First-principles data

Compound  Symmetry  System  Theory  Remark  Result
Ni₃Cd₂Sn(010) surface  #42  slab: large  RPBE  relaxed again to a volume 9% larger than its try's  RPBE-calculated hydrogen adsorption energy ΔE_H* 0.66 eV
Ni4GaAl3  Im-3m  (110) surface  RPBE  -  RPBE-calculated hydrogen adsorption energy ΔE_H* -0.19 eV; RPBE-calculated adsorption energy E_ads for CH₃ 1.10 eV; RPBE adsorption energy of H relative to that of CH₃ -1.29 eV
CsCo₈Ni₁₂N₄(001) surface  #123  -  RPBE  -  RPBE-calculated hydrogen adsorption energy ΔE_H* 0.01 eV
NiCu₅SnGe(010) surface  #6  -  RPBE  -  RPBE-calculated hydrogen adsorption energy ΔE_H* -0.34 eV
Ag₂HgSnTeS₃(010) surface  #8  -  RPBE  relaxed again to a volume 11% larger than its try's  RPBE-calculated hydrogen adsorption energy ΔE_H* 0.20 eV
Hf10TaNbSi20As4  P-1  (100) surface  RPBE  -  RPBE-calculated hydrogen adsorption energy ΔE_H* 0.02 eV; RPBE-calculated adsorption energy E_ads for OH 0.52 eV; RPBE adsorption energy of H relative to that of OH -0.50 eV
MoRu3  P-6m2  (0001) surface  RPBE  -  RPBE-calculated hydrogen adsorption energy ΔE_H* -0.44 eV; RPBE-calculated adsorption energy E_ads for CO -1.64 eV; RPBE adsorption energy of H relative to that of CO 1.20 eV
C54 niobium disilicide(311) surface  -  slab: large  RPBE  -  RPBE-calculated hydrogen adsorption energy ΔE_H* -0.06 eV
ZrRh₂SnSb₂(001) surface  #111  -  RPBE  -  RPBE-calculated hydrogen adsorption energy ΔE_H* -0.06 eV
LiMgMnIn₁₂Al₂As₁₆(010) surface  #42  -  RPBE  -  RPBE-calculated hydrogen adsorption energy ΔE_H* -0.40 eV; RPBE-calculated adsorption energy E_ads for OH -0.82 eV; RPBE adsorption energy of H relative to that of OH 0.43 eV
Mn8Ge  Cmcm  (100) surface, slab: large  RPBE  relaxed again to an a axis 10% shorter than its try's  RPBE-calculated hydrogen adsorption energy ΔE_H* -0.48 eV
Pt₅Cu(131) surface  #65  -  RPBE  -  RPBE-calculated hydrogen adsorption energy ΔE_H* -0.40 eV; RPBE-calculated adsorption energy E_ads for CH₃ 0.56 eV; RPBE adsorption energy of H relative to that of CH₃ -0.96 eV
FeNi₅Ge₃(101̄0) surface  #193  slab: large  RPBE  -  RPBE-calculated hydrogen adsorption energy ΔE_H* -0.32 eV; RPBE-calculated sulfur adsorption energy ΔE_S* -0.95 eV; ΔE_H* − ΔE_S* (RPBE) 0.63 eV
W2ReAl2  Cmmm  (010) surface, slab: large  RPBE  -  RPBE-calculated hydrogen adsorption energy ΔE_H* -0.25 eV
Mn₃Co₂As₅(011̄8) surface  #166  -  RPBE  -  RPBE-calculated hydrogen adsorption energy ΔE_H* 0.13 eV; RPBE-calculated sulfur adsorption energy ΔE_S* 0.06 eV; ΔE_H* − ΔE_S* (RPBE) 0.06 eV
Cu₂NiIn(001) surface  #59  slab: large  RPBE  -  RPBE-calculated hydrogen adsorption energy ΔE_H* -0.19 eV; RPBE-calculated sulfur adsorption energy ΔE_S* -1.13 eV; ΔE_H* − ΔE_S* (RPBE) 0.93 eV
HfGeTe(001) surface  #129  -  RPBE  -  RPBE-calculated hydrogen adsorption energy ΔE_H* 0.84 eV; RPBE-calculated adsorption energy E_ads for CH₃ 1.78 eV; RPBE adsorption energy of H relative to that of CH₃ -0.94 eV
spinel MgV2O4  Fd-3m  (100) surface, slab: large  RPBE  -  RPBE-calculated hydrogen adsorption energy ΔE_H* 0.22 eV
Ni5As5Te3  C2/m  (001) surface  RPBE  -  RPBE-calculated hydrogen adsorption energy ΔE_H* 0.41 eV
ordered Hf₀.₅Ti₀.₅N(101̄4) surface  #166  slab: large  RPBE  -  RPBE-calculated hydrogen adsorption energy ΔE_H* -0.21 eV
Mn₃ZnGa₄(201) surface  #123  slab: large  RPBE  -  RPBE-calculated hydrogen adsorption energy ΔE_H* -0.15 eV; RPBE-calculated nitrogen adsorption energy ΔE_N* 0.18 eV; ΔE_H* − ΔE_N* (RPBE) -0.32 eV
Ge5Te4S  Imm2  (010) surface  RPBE  relaxed again to a volume 10% larger than its try's  RPBE-calculated hydrogen adsorption energy ΔE_H* 0.80 eV
ScTaGe₄(102) surface  #38  -  RPBE  -  RPBE-calculated hydrogen adsorption energy ΔE_H* -0.06 eV
MgMn₄N₅(001) surface  #87  slab: large  RPBE  -  RPBE-calculated hydrogen adsorption energy ΔE_H* -0.20 eV